DFT results

* Na2MgSnTe4 in C2: r2SCAN+rVV10 with independent particles and G0W0's gap, at 589 nm double refraction at 589 nm (if that is longer than the direct-gap wavelength) 0.302, real part of the refractive index at 589 nm (provided the direct gap exceeds the photon energy) 2.84
* HgCd2S3 in Cc: full matrix elements in PBEsol, on HSE06's bands μ_e from full e–ph matrix elements 640 cm²/(V s), hole mobility μ_h (full matrix elements) 42 cm²/(V s)
* LiNiBe4 in F-43m: r2SCAN shear modulus G 86 GPa, elastic modulus 207 GPa
* Ag2HgSiSe3S in Pmn21: r2SCAN+rVV10 crystal density 6.04 g/cm³, signed distance to the hull of all other phases (positive above) 31 meV/atom, cohesive energy 3.22 eV per atom
* 9R lithium metal, (11-20)-oriented surface: r2SCAN+rVV10 γ_surf 0.54 J/m²
* Cs2TeSe3 in P21/c: r2SCAN+rVV10 shear modulus G 5 GPa, elastic modulus 13 GPa
* C11b FeAl2, without spin polarization: r2SCAN average volume per atom 12.4 Å^3/atom
* CaCu2O2 in Pnma: r2SCAN average volume per atom 13.6 Å^3/atom
* sodium germanate in Cmc2_1: r2SCAN r2SCAN-BTE phonon thermal conductivity at 300 K, maximised over all directions 6.16 W/m-K, r2SCAN isotope effect P = (κ_pure − κ_nat)/κ_nat on the lattice thermal conductivity at 300 K 0.48 %
* CaSe in F-43m: r2SCAN+rVV10 net magnetization 0.00 Bohr magnetons per atom
* Cd2ZnSe2S in Imm2: HSE06 computed energy band gap 1.76 eV
* Zn2Mn2Nb2O9 in P-3c1: Boltzmann equation in the hybrid HSE06 coherence fraction κ_C/κ_L at 300 K (HSE06, BTE) 35.97 %, mean relative phonon linewidth at 300 K (BTE, HSE06) 5.26 %
* Tb2PbN in P63/mmc: phonons alone in r2SCAN, at 300 K electron λ_mfp(300 K) 9.3 nm
* AgCd2AlTe4 in I-42m: r2SCAN average volume per atom 32.9 Å^3/atom
* AuGaTeS in Cc: r2SCAN+rVV10 B_0 33 GPa
* CuVF6 in P-1: r2SCAN average volume per atom 12.1 Å^3/atom
* praseodymium scandate in Pnma: HSE06 (remark: 4f levels left out) computed direct band gap 6.10 eV, computed band gap with SOC 6.06 eV [expt.: band gap 4.74 eV]
* MnCr(PO4)2 in P2_1/m: r2SCAN+U site magnetic moment (max.) 3.28 Bohr magnetons, magnetization 0.00 T, energy gain of the FM state over the most stable alternative spin configuration -5 meV per magnetic atom
* Ca4GeO6 in R-3c: r2SCAN B_0 123 GPa
* Sc3TiN4 in Cmmm: isotropic Eliashberg theory in r2SCAN isotropic Eliashberg T_c (r2SCAN, SOC-corrected where applicable) 0.0 K
* Na2MgGeTe4 in I-42m: r2SCAN average volume per atom 30.1 Å^3/atom
* DySiO in R-3m: r2SCAN+rVV10 heat of formation -2.44 eV per atom
* Y3Mg2Os in Cmmm: r2SCAN heat of formation -0.19 eV per atom
* ScCu3Al2 in P-3m1: r2SCAN computed energy band gap 0.00 eV